Calculated properties

Q: What does r2SCAN+rVV10 give for the etch step (*Si)(*SiH)2Si(OH) + H2O2(g) → (*SiH)2Si(OH)2 + *Si(OH) (H2O2 breaking the Si-Si back bond) on H-terminated Si(110) (one H per surface Si atom) (supercell cross-section 1.25 nm²)?
A: The change in supercell dipole along the outward surface normal, from the pre-reaction surface to the post-reaction surface free of gaseous products is 0.15 e Å.

Q: What does rev-vdW-DF2 give for the band of the bend of OH bonded to Si (3 modes per cell) at the reacting site after the step O-H* + HfCl4 → O-HfCl3* + HCl on amorphous SiO2 with 4.1 OH/nm² (supercell cross-section 1.5 nm²) (remark: such values missed their lab check in r2SCAN+rVV10; one small patch, and a learned potential made the glass; the product may have lower forms)?
A: The mean harmonic wavenumber weighted by IR intensity is 866 cm-1.

Q: What does ωB97M-V//ωB97X-D3(BJ) give for the gas-phase dissociation CF3OCF=CF2⁻ → CF3OCFCF⁻ + F (parent molecule: perfluoro(methyl vinyl ether)) (remark: not checked against measurements)?
A: The dissociation energy at 0 K is 3.10 eV.

Task: estimate the CCSD(T)//ωB97X-D3(BJ) result for the gas-phase ion-pair formation e⁻ + Sn(OH)(OiPr) → Sn(OiPr)⁺ + OH⁻ + e⁻ (remark: not checked against measurements).
Answer: thermodynamic threshold energy at 0 K 8.66 eV

Task: estimate the r2SCAN+rVV10 result for PhSH adsorbed on Ru(0001), with a quarter layer of O in hcp hollows (2×2) (coverage 0.99 per nm², reacted: split into C6H5S (on O and Ru) and H (on Ru), 1 S-H bond opened) (remark: not checked against measurements; other products may be lower).
Answer: adsorption energy of the reacted state relative to the gas-phase molecule (negative if exothermic) -2.68 eV

Q: What does one-shot HSE06 on r2SCAN+rVV10 orbitals and geometries give for a vacuum-separated HfO2 (100) slab containing 6 cation planes and constructed from the antipolar orthorhombic structure (space group Pbca) (indices based on a 10.0 × 5.2 × 5.0 Å unit cell, F substituted for 1 O per 26 Å² on each face, 2 F per O removed) (remark: not checked against measurements)?
A: The E_surf (mean of both faces, relative to the crystal and free HF and H2O at 0 K) is 0.43 J m⁻², the relative energy (references: monoclinic P21/c bulk, free HF and free H2O, 0 K) is 174.7 meV per cation, the relative energy of the parent bulk polymorph, referenced to bulk monoclinic P21/c is 56.9 meV per cation, the reaction energy relative to the bare film per O replaced by 2 F, consuming HF and releasing H2O (negative if favorable) is -2.506 eV and the ionization energy shift with respect to the bare film (referenced to the bulk band edge, average of both faces) is 1.23 eV.

Task: estimate the LAK + Boltzmann transport with a constant mean free path result for β-BW (r²SCAN meta-GGA geometry, axes labelled b, a, c from longest to shortest) (remark: the same calculation in r2SCAN missed its lab check).
Answer: normal Hall coefficient at 295 K (low field along a, negative for n-type conduction) -0.464 ×10⁻¹⁰ m³/C, ordinary RH (B ∥ b, B → 0, 295 K) -0.515 ×10⁻¹⁰ m³/C, normal Hall coefficient at 295 K in a weak magnetic field parallel to c (negative for n-type conduction) -1.14 ×10⁻¹⁰ m³/C and orientationally averaged weak-field ordinary Hall coefficient at 295 K -0.706 ×10⁻¹⁰ m³/C

Q: What does r2SCAN+rVV10//rev-vdW-DF2 give for the reaction CH3C(O)2CHC(CH)O* + O* → CH3C(O)2CHC(C)O* + OH* on Mo(110) (remark: not checked against measurements)?
A: The reaction energy with each species adsorbed separately is 0.78 eV.

Q: What does transition-state theory on optB88-vdW//r2SCAN+rVV10 (no better than guessing on published processes) give for the initial uptake of HfI4 after the inhibitor (dimethylamino)trimethylsilane (100 Pa; a full layer wherever it stays) on bare Cu(111) vs. a-SiO2 (4.1 OH/nm²) (at 10 Pa precursor) (remark: r2SCAN+rVV10 missed its lab check on sticking probabilities; first steps on ideal surfaces, not a film's selectivity; one patch of a glass that a learned potential made; the reference surface relaxed to a lower form; the slab has a lower form; this approach missed its lab check on selectivity; uptake on Cu(111) may be too high; uptake on SiO2 may be too high)?
A: The log10 of the ratio of the uptake rate on Cu(111) to that on SiO2 at 150 °C is 21.8 and the log10 of the ratio of the uptake rate on Cu(111) to that on SiO2 at 250 °C is 18.6.

Task: estimate the PBEsol on r2SCAN geometries result for the model's only Ta atom bonded to five N, two Ta and one O in the electrode in a stack of TaN(001)/a-HfO2/TaN(001) stack (remark: atoms' shifts narrowly missed their lab check; one small model of the interface).
Answer: initial-state Ta 4f binding energy minus its mean value inside the electrode -0.07 eV

Q: What does BEEF-vdW on rescaled rev-vdW-DF2 geometries give for Zn_Si in CsCl-type RuSi(110) (Ru/Si termination, site depth 2.1 Å) (remark: the same calculation in rev-vdW-DF2 missed its lab check on pure metals)?
A: The substitutional formation energy E_form (Zn supplied by solid zinc, Si removed to solid silicon) is 1.01 eV and the segregation energy ΔE_seg referenced to a like site 4.2 Å beneath the surface (negative values favour this site) is 0.27 eV.

Task: estimate the ωB97M-V/C-PCM//B3LYP-D4 result for the aqueous cleavage of the Si-Ge bond of SiH2(GeH3)-GeH3 (a cluster model of SiGe) by HF (3 further explicit waters, etchant at 1 mol/L, associative path) (remark: this method missed its lab check).
Answer: Gibbs free energy of the reactant complex relative to the separated reactants at 25 °C 44.4 kJ mol⁻¹, Gibbs energy change from the separated reactants to the first intermediate (adduct) at 25 °C 94.1 kJ mol⁻¹, free energy of the second transition state (Si–Ge bond breaking) relative to the isolated reactants at 25 °C 108.5 kJ mol⁻¹, Gibbs free energy change at 25 °C from the separated reactants to the second intermediate, with the bond broken and a new group bonded to the central atom 101.7 kJ mol⁻¹ and G(product complex) − G(separated reactants) at 25 °C -30.9 kJ mol⁻¹

Q: What does HSE06 give for Ti_P in free-standing monolayer phosphorene (remark: such sites, shapes and spins missed their lab check)?
A: The net spin magnetic moment (q = -1) is 0.0 μ_B, the d_min(Ti–P) in charge state -1 is 2.36 angstrom and the Bader charge of the Ti atom in charge state -1 is 1.43 e.

Q: What does PBEsol give for a 5-atom Rh cluster on bare WC(0001), ending in W (lowest form found, unreacted with the surface) (remark: the same calculation in r2SCAN+rVV10 missed its lab check; a larger cell may hold a lower, longer shape)?
A: The average adatom–adatom binding energy per atom of the cluster, isolated-adatom reference (positive = attractive) is 0.25 eV, the detachment energy of one atom to an isolated adatom is 0.30 eV, the formation energy per atom relative to the bulk metal is -0.30 eV, the energy released per atom on forming the adsorbed cluster from free gas-phase atoms (positive if exothermic) is 6.98 eV and the binding energy relative to separate adsorbed clusters of 3 and 2 atoms (positive if bound) is 0.55 eV.

Task: estimate the TASK result for interstitial H near the interface of amorphous Al2O3 on amorphous InGaZn4O7 (4.5 Å into the amorphous Al2O3 from interface 1, bonded to 1 O at charge +1, bonded to 2 Al at charge -1) (remark: one site in one model; the same calculation in HSE06 missed its lab check).
Answer: spacing of the (q/q−1) and (q+1/q) charge transition levels, U_eff = ε(q/q−1) − ε(q+1/q), at q = 0 -4.10 eV

Q: What does LDA give for a rutile TiO2/SiO2 (001) superlattice (layers alternately 7 and 1 cation planes thick, unstressed C2/m cell, parent rutile coordinate system with a ≤ b) (remark: the same calculation in PBEsol on the r2SCAN+rVV10 structure missed its lab check)?
A: The aa component of the electronic dielectric tensor is 6.85, the high-frequency dielectric constant along b is 6.85 and the optical-frequency dielectric constant for E ∥ c is 8.12.